Calculations on a neutral missing Sb atom (VSb) in skutterudite BaFe4Sb12 (supercell size: 34 atoms) with HSE06 yield an electronic density of states near the Fermi level (within about 0.4 eV) of 0.228 states/eV per atom, a near-EF spin polarization of 34.29 %, a total spin moment per cell of 11 Bohr magnetons and a largest atomic spin magnetic moment of 2.561 Bohr magnetons.